At the r²SCAN level, VRh₆Ir₂ (#12) shows a bare intraband plasma frequency ħω_p of 5.52 eV, a lowest bare plasma energy over all polarisations of 4.47 eV, a lowest bulk plasmon energy of 9.70 eV, a LSPR quality factor −ε′/ε″ (λ = 633 nm) of 0.57, a solar absorptivity of the opaque material of 22 % and a luminous transmittance T_lum for a 10 nm thin film of 8 %.

According to r²SCAN, BaTiRhP₂ (#119) has a mean atomic volume of 20.8 Å³ per atom.